hafnium titanium selenide (HfTi2Se), slab model of the (110) surface, around 10 Å in thickness, indices relative to the ordered structure's axes; rev-vdW-DF2; work function 3.6 eV
Y3PtIn3Sn2 intermetallic, slab model of the (10-10) surface, roughly 13 angstroms thick, using the ordered phase's crystallographic axes, outermost tin atoms replaced by lead; TM; work function 3.4 eV
Ti2Al3 intermetallic, slab model of the (100) surface, approximately 8 Å thick, {110} in cubic notation; hybrid DFT (HSE06); work function 3.7 eV
Zr5RuCo4 intermetallic (#123), (110)-oriented surface, 4.5 Å thick; DFT (r2SCAN); work function 3.8 eV
eta-Ti3N2 (11-20) surface (#166), 6.0 Å thick; DFT (r2SCAN); work function 3.1 eV
Pt5Al intermetallic (#65), (010)-oriented surface, 5.8 Å thick; hybrid DFT (HSE06) (remark: doubtful); work function 5.4 eV
Y3AuZn2 intermetallic (#164), (11-20)-oriented surface, 7.5 Å thick; hybrid DFT (HSE06); work function 3.6 eV
HfIrCuAl (F-43m), (110) surface, 11.0 Å film; DFT (LDA); work function 4.4 eV
YCuBC (100) surface (#129), 7.1 Å thick; DFT (r2SCAN); work function 3.4 eV
WPt3 intermetallic (#59), (100)-oriented surface, 6.8 Å thick; optB88-vdW; work function 5.5 eV
gadolinium phosphide (GdP), slab model of the (001) surface, thickness of about 8 Å, with substitution of the outermost Gd by La; DFT (PBEsol); work function 3.2 eV
W2IrRh intermetallic, slab model of the (110) surface, thickness of about 8 Å, with substitution of the outermost Rh by Cu; HSEsol; work function 4.6 eV